Computed values

At the OFR2 level, an Al-on-Zn substitution (site 4 of 5) in monoclinic Hg3Zn5S8 (Pm) (sublattice concentration 1/10) shows a computed widest gap near the Fermi level of 0.761 eV and a computed gap between filled and empty levels of 0.000 eV. According to DFT (LDA), a neutral Mg-site vacancy in tetragonal K2MgCl2I2 (I4/mmm) (periodic cell with 35 atoms) has a net spin moment of the cell of 1.96 μB and a largest spin moment on one atom of 0.391 μB. At the DFT-PBEsol level, rhombohedral TaNb2Co9 (R-3m) shows a formation energy of -0.24 eV/atom. At the MS-B86bl level, the (010) surface plane of monoclinic Zr8CN2 (C2/m) (film thickness 11.5 Å) shows a work function of 2.86 eV. At the DFT-PBEsol level, tetragonal NaLiBa2Nb4O12 (I4/mmm) shows a density of states within about 0.4 eV of the Fermi level of 0.172 states/eV per atom. At the DFT-r2SCAN level, the (100) surface plane of tetragonal CoTi2Ge2 (P4/mbm) (film thickness 6.1 Å) shows a density of states within about 0.2 eV of the Fermi level of 1.018 states/eV per atom. At the DFT-HSE06 level, the (11-20) surface plane of WC-type ZrSe (film thickness 21.2 Å) (remark: doubtful: the gap is so narrow that the bands may be crossed or inverted) shows a computed smallest direct gap of 0.141 eV. According to vdW-DF-C09, monoclinic Bi2SO6 (C2/c) has a computed widest gap near the Fermi level of 2.714 eV and a computed gap between filled and empty levels of 2.714 eV.